crystal & symmetry & system & theory & remark & result \\
\hline
tetragonal TiCrIr6 & P4/mmm & neutral Ti vacancy defect, pure-element reservoirs, 32-atom supercell & PBEsol & - & formation energy 4.82 eV \\
rhombohedral Y2Pt6P (0001) surface & R-3m & 22.7 Å thin film & PBEsol & - & surface energy 1.16 J/m2 \\
rhombohedral RbNaTlBi (11-20) surface & R3m & 7.9 Å thin film & r2SCAN & - & mean distance to the nearest neighbour 3.189 Å; distance between the film's outermost nuclei 6.606 Å; shortest distance between two atoms 3.006 Å \\
tetragonal Sr2YCu3O6 (101) surface & P4/mmm & 10.7 Å thin film & BEEF-vdW & - & work function 3.83 eV \\
monoclinic Sn6AsTe3S2 & C2/m & Bi incorporated on the Sn sublattice (site 1 of 2), on 1 of 18 sublattice sites & r2SCAN & doubtful: it includes the strain energy of another functional's geometry & substitution energy 0.05 eV \\
CsZnAs & P-6m2 & - & r2SCAN & - & mean electron effective mass 0.09 m_e \\
Co3Ga & - & (100) film, ca. 7 Å thick, outermost gallium exchanged for aluminum & PBEsol & - & net magnetic moment 1.00 μB/atom \\
trigonal Cd5HgSeTe5 & P3m1 & Ga incorporated on the Hg sublattice, on 1 of 4 sublattice sites & r2SCAN & doubtful: the moment doesn't fit the electron count, so bands are partly filled on this k-mesh & net spin moment of the cell 0.556 μB; largest spin moment on one atom 0.105 μB \\
1T-zirconium ditelluride & - & Pb incorporated on the Zr sublattice, on 1 of 9 sublattice sites & HSE06+D3(BJ) & - & substitution energy 3.67 eV \\
tetragonal Sr5AgZn4 (101) surface & P4/mmm & 3.7 Å thin film & HISS & - & computed band gap 0.00 eV \\
IrSn2 & Fm-3m & Mn substituting for Sn, 1 in 16 & r2SCAN & - & lattice constant a 6.342 Å; mean distance from the doped site to its 4 nearest neighbours 2.751 Å; change in volume per atom -0.903 % \\
tetragonal La2VPt3Si4 & P-4m2 & neutral Si antisite on the Pt site (5-fold site), periodic cell with 30 atoms & HSEsol & - & density of states within about 0.4 eV of the Fermi level 0.313 states/eV per atom; spin polarisation near the Fermi level 5.36 %; net spin moment of the cell 7.469 μB; largest spin moment on one atom 2.301 μB \\
monoclinic Y5ScN6 & C2/m & P incorporated on the N sublattice (site 2 of 2), on 1 of 24 sublattice sites & HSE06 & - & computed widest gap near the Fermi level 0.864 eV; computed gap between filled and empty levels 0.864 eV \\
tetragonal Cu2InAlS4 (100) surface & I-42m & 10.8 Å thin film & PBEsol & - & surface energy 0.89 J/m2 \\
tetragonal CaNiCN & P4/nmm & - & HSE06 & - & computed band gap 0.00 eV \\
Al6C3N2 & R-3m & Pt substituting for Al (next to 1 C and 3 N), 1 in 24 & r2SCAN+rVV10 & - & substitution energy 5.91 eV \\